Simulation summary

Within LAK, ZnRhTi2 [Fm-3m] (with the lattice vectors of Sc2RhZn) is found to have a theoretical E_g of 0.00 eV.
LiK2BiI6 [R3] was studied in DFT-PBEsol, where its theoretical lowest direct bandgap equals 2.562 eV.
IrHf3Zr2 [R-3m] was studied in HSEsol (remark: without LO-TO splitting), where its highest phonon wavenumber at q = 0 (without LO–TO splitting) equals 214 cm-1.
HfCs2Se3 [Cmcm] was studied in DFT-r2SCAN, where its lowest zone-center optical phonon frequency (negative if imaginary) equals 30.38 cm-1.
Cs2SCl6 [Fm-3m] was studied in WC, where its bulk modulus equals 11 GPa.
CsLiMgTe2 [C2/m] was studied in MACE-MPA-0 (machine-learned potential), where its bulk modulus equals 19 GPa.
Within r²SCAN50, ordered Rb0.5K0.5Se0.5S0.5 [P3m1] is found to have a theoretical lowest direct bandgap of 4.947 eV.
MgSr3N [Pm-3m] was studied in DFT-HSE06, where its electronic density of states near the Fermi level (within about 0.2 eV) equals 0.635 states/eV per atom, its arithmetic mean of the Voigt and Reuss shear moduli equals 21.60 GPa, its Young's modulus E in the Hill approximation equals 53.57 GPa, its elastic tensor component C11 equals 60.82 GPa, its elastic tensor component C12 equals 21.09 GPa and its elastic tensor component C44 equals 22.85 GPa.